Simulation summary

tetragonal Ni<sub>6</sub>PdPt<sub>2</sub>(1 0 0) (P4<sub>2</sub>/mnm), 11.5 Å thick by PET-OMat-S (machine-learned potential) -> surface energy σ 2.3 J/m^2
tetragonal ZnPd<sub>2</sub>Fe(1 1 0) (P4/mmm), 7.8 Å thick by SevenNet-l3i5 (machine-learned potential) -> surface energy σ 1.4 J/m^2
monoclinic Mn<sub>2</sub>V<sub>6</sub>Ti(1 0 0) (C2/m), 13.2 Å thick by PBEsol -> surface energy σ 3.4 J/m^2
La2Mn2O3Se2 (I4/mmm), (100) surface, 8.1 Å film by WC (remark: not the ground state; doubtful: it includes the strain energy of another functional's geometry) -> surface energy σ 1.0 J/m^2